1. Co4Sb4SeS3 (space group #146): SevenNet-0 (machine-learned potential) incompressibility 105 GPa